First-principles data

Crystal	Symmetry	System	Method	Remark	Result
monoclinic SrTiSiO<sub>5</sub>	C2/c	Ti vacancy, under the most favorable growth conditions for the defect	r2SCAN with HSE06 band edges	further charges may be stable	formation energy (charge -4, Fermi level at VBM) 14.65 eV
trigonal Nb<sub>3</sub>TeI<sub>7</sub>	P3m1	I vacancy, 3d site at (0.5, 0.5, 0.22)	r2SCAN+rVV10 with HSE06 band edges	-	(0/1+) thermodynamic transition level above the valence band edge 1.04 eV; (0/1+) thermodynamic transition level below the conduction band edge 0.13 eV